Simulation summary

Formula & Space group & Theory & Other spins edge below the valence band top [eV] & Other spins edge above the conduction band bottom [eV] \\
\hline
InScMn$_{2}$O$_{6}$ & R3 & r²SCAN+U & 2.04 & 1.39 \\
C12H24CoN18O10 & P-1 & r²SCAN+rVV10 & 0.67 & 0.14 \\
PuCa$_{3}$Na$_{2}$S$_{6}$ & C2/m & r²SCAN & 0.51 & 1.18 \\
Nb$_{2}$CeRb$_{3}$O$_{8}$ & P$\bar{3}$m1 & r²SCAN+U & 3.02 & 0.08 \\
C$_{20}$H$_{20}$N$_{6}$NiO$_{10}$ & P$\bar{1}$ & r²SCAN+rVV10 & 0.18 & 0.00 \\
MgCu$_{2}$O$_{4}$ & Fd$\bar{3}$m & r²SCAN & 0.60 & 4.08 \\
KEu(SO$_{4}$)$_{2}$·H$_{2}$O & P2$_{1}$/c & r²SCAN & 0.14 & 3.95 \\